1. CsCl-type NiAl(110) / CsCl-type RuAl(110) junction, listed from the bottom up, strained by up to 2.1%, close-packed rows parallel: r2SCAN (remark: an idealized interface) net charge per unit area of the bottom NiAl from Bader analysis 4.1 e/nm², net Bader charge per area σ_Bader of the upper RuAl -4.1 e/nm²